r²SCAN+rVV10 predicts that the etch step (*O)SiF3 + H2O(g) → *OH + SiF3(OH)(g) (H2O breaking the last Si-O back bond) on α-cristobalite SiO2(101) with 4.9 single silanols per nm² (1.63 nm² cell) (remark: charges from the smooth valence density) has a Bader charge of the reacting Si atom at the transition state of 3.28 e and a Bader charge of the reacting H atom at the transition state of 0.65 e.